First-principles data

r2SCAN+rVV10 predicts that MnNi3Ge2 (P21/m) (elements: metals) has a lowest antisite pair formation energy of 0.43 eV.

r2SCAN+rVV10 predicts that ScAsTe (P4/nmm, #129) (elements: metals) has a lowest antisite pair formation energy of 1.09 eV.

r2SCAN meta-GGA predicts that CaMg12 (I4/mmm) has a lowest antisite pair formation energy of 1.45 eV.

r2SCAN meta-GGA predicts that Sr₂NiGe₃ (Fmmm, #69) has a lowest antisite pair formation energy of 0.40 eV.

r2SCAN meta-GGA predicts that PaFeAl (C2/m, #12) (remark: another defect is cheaper) has a lowest antisite pair formation energy of 2.48 eV.

r2SCAN meta-GGA predicts that Co₁₄Pt (P4₂/mnm, #136) has a lowest antisite pair formation energy of -0.72 eV.

r2SCAN meta-GGA gives BiTaO₄ (bismuth tantalate) (Pnna, #52) a lowest antisite pair formation energy of 2.63 eV.

r2SCAN meta-GGA predicts that KLa₂NbO₆ (C2/m, #12) has a lowest antisite pair formation energy of 2.14 eV.

r2SCAN meta-GGA gives MgSb₂O₆ (magnesium antimonate) (Pbcn, #60) (elements: metals) a lowest antisite pair formation energy of 0.69 eV.

r2SCAN+rVV10 gives α-copper indium diselenide (elements: metals) a lowest antisite pair formation energy of 0.78 eV.

r2SCAN meta-GGA gives AgPtTe₄ (P2/m, #10) a lowest antisite pair formation energy of 0.15 eV.

r2SCAN meta-GGA predicts that CoAl4 (Cmmm) has a lowest antisite pair formation energy of 2.07 eV.

r2SCAN meta-GGA gives Ca₃MgTe₄ (R-3m, #166) (elements: metals) a lowest antisite pair formation energy of 0.15 eV.

r2SCAN+U predicts that MgMn2Mo3O12 (P2/c) (elements: metals) has a lowest antisite pair formation energy of -0.01 eV.

r2SCAN meta-GGA predicts that CsGeTaS₅ (P-1, #2) has a lowest antisite pair formation energy of 1.22 eV.

r2SCAN+U predicts that corkite (PbFe₃(PO₄)(SO₄)(OH)₆) has a lowest antisite pair formation energy of 3.81 eV.

r2SCAN meta-GGA gives Fe3Ni3Pt2 (Pmmm) a lowest antisite pair formation energy of 0.16 eV.

r2SCAN+rVV10 gives InSbSe (C2/m, #12) (elements: metals) a lowest antisite pair formation energy of 1.49 eV.

r2SCAN meta-GGA predicts that Th2Ge (I4/mcm) has a lowest antisite pair formation energy of 3.41 eV.

r2SCAN+rVV10 gives Al₂Te₃ (aluminum telluride) (Cc, #9) (remark: another defect is cheaper) a lowest antisite pair formation energy of 4.21 eV.

r2SCAN meta-GGA predicts that HfMn2Ga5 (I4/mmm) has a lowest antisite pair formation energy of 0.93 eV.

r2SCAN meta-GGA gives Tm₂MgGe₂ (P4/mbm, #127) a lowest antisite pair formation energy of 1.85 eV.

r2SCAN meta-GGA gives Sb₄Te₂Se (R-3m, #166) a lowest antisite pair formation energy of 0.44 eV.

r2SCAN meta-GGA gives NaSmO2 (R-3m) a lowest antisite pair formation energy of 0.51 eV.

HSE06 hybrid DFT gives Ag₂ZnIn₂S₅ (C2, #5) (elements: metals) a lowest antisite pair formation energy of 0.19 eV.

r2SCAN+rVV10 predicts that Na6Ge2Se7 (C2/c) has a lowest antisite pair formation energy of 2.36 eV.

r2SCAN+rVV10 gives CsThSe₂ (P6₃/mmc, #194) a lowest antisite pair formation energy of 2.99 eV.

r2SCAN meta-GGA predicts that half-Heusler MnPdSb (F-43m, #216) has a lowest antisite pair formation energy of 1.71 eV.

r2SCAN meta-GGA predicts that Li3NdSe3 (R-3) has a lowest antisite pair formation energy of 1.79 eV.

r2SCAN meta-GGA gives BaAg₂SiS₄ (I222, #23) a lowest antisite pair formation energy of 1.35 eV.

r2SCAN+rVV10 predicts that ScIn₃S₆ (R3, #146) has a lowest antisite pair formation energy of -0.10 eV.

r2SCAN meta-GGA gives HfAsSe (Immm, #71) a lowest antisite pair formation energy of 4.12 eV.